Ti2NiZn5 (I4/mmm), +0.5% biaxial strain in the (110) plane by HSE => average volume per atom 14.3 Å³/atom
SrCa3Cu4 (P3m1), +1% uniaxial strain along [1-100] by r²SCAN => average volume per atom 27.7 Å³/atom
Ba3Ga3Si2SbO14 (P321, no. 150) by SevenNet-0 (machine-learned potential) => average volume per atom 14.7 Å³/atom
MgLi8 (I4/mmm, no. 139) by r²SCAN => average volume per atom 20.8 Å³/atom